Computed values

formula, case, functional, remark, result
"V_O defect in amorphous In-Ga-Zn oxide, In/Ga/Zn = 3/1/2", sample average, hybrid DFT (HSE06), a learned potential made the glass; not checked against measurements, "effective long-range hopping barrier with the deepest site as energy zero, charge +2 1.46 eV"
reaction Ru(C6H6)(chd)(g) + 2 SiHCl3(g) → RuSi(s) + 2 C6H6(g) + SiCl4(g) + H2(g) + 2 HCl(g), "chd: 1,3-cyclohexadiene", RPBE//rev-vdW-DF2, "this method missed its lab check, putting depositions too far uphill", "electronic energy change of the reaction, ΔE -1.01 eV; Gibbs reaction energy at 200 °C, all gases at 1 bar each -3.08 eV; Gibbs reaction energy at 300 °C, all gases at 1 bar each -3.46 eV; Gibbs reaction energy at 400 °C, all gases at 1 bar each -3.83 eV"
4H-carborundum, "V(Si)–P(Si), 4H polytype, charge 0, spin 3/2, on the hexagonal site of Si and the quasi-cubic site of Si, about Cs symmetry, nucleus: P with 4 C at 1.75 to 1.84 Å, part of the defect, 4.91 Å from the atom with the most spin", hybrid DFT (HSE06), the isotropic part lacks core polarization, weakest principal phosphorus-31 hyperfine coupling -13.9 MHz; ³¹P hyperfine parameter A_yy (principal value of intermediate magnitude) -14.1 MHz; largest-magnitude principal value of the ³¹P hyperfine tensor -15.2 MHz
isolated neutral Al–La diatomic system, energetically lowest electronic state obtained, scalar-relativistic r2SCAN, -, energy spacing of the two most stable electronic configurations identified at an interatomic distance of 1.8 Å 0.85 eV; energy spacing of the two most stable electronic configurations identified at an interatomic distance of 2 Å 0.52 eV; energy spacing of the two most stable electronic configurations identified at an interatomic distance of 2.2 Å 0.25 eV; energy spacing of the two most stable electronic configurations identified at an interatomic distance of 2.4 Å 0.04 eV
amorphous HfO2 with 6.7 OH per 100 Å² of surface, "reaction [C11H19O2]* + HfCp(NMe2)3 → NMe2* + [C11H19O2]Hf(C5H5)(NMe2)2* (HfCp(NMe2)3 = (cyclopentadienyl)tris(dimethylamido)hafnium) at a full inhibitor layer of 2,2,6,6-tetramethyl-3,5-heptanedione (enol) (bound by Hthd + OH* → C11H19O2* + H2O; 1.7 per nm²), A = 1.19 nm² per cell", rev-vdW-DF2//r2SCAN+rVV10, "not checked against measurements; from a constrained structure, not a true saddle; one patch of a glass that a learned potential made", E_TS relative to the separated reactants 4.09 eV; reaction barrier from the adsorbed state 4.76 eV
monolayer GeSe in the SnS structure, "at +4% strain along the zigzag axis with the other axis held, in a form with the polar displacement turned along the zigzag axis, on the polar form's lattice", r2SCAN+rVV10, not checked against measurements, relative energy (polar phase set to zero) 473.78 meV per 4-atom cell
gaseous LaMe, name: methyllanthanum, CCSD(T)//ωB97X-D3(BJ), "not checked against measurements; not a one-electron transition, so may not be a spectrum's first strong band", IE_v 5.61 eV
"OH-terminated α-cristobalite SiO2(101), 4.9 single SiOH/nm²", "reaction O-H* + SiMe3Cl + H2O → O-SiMe3* + HCl + H2O (first ligand exchange), A = 1.63 nm² per surface cell", HSE06-D3(BJ)//r2SCAN+rVV10, r2SCAN+rVV10 missed its lab check on barriers, energy barrier measured from the adsorbed state 1.25 eV; E_TS relative to separated reactants -0.09 eV; reverse barrier relative to an intermediate state 1.18 eV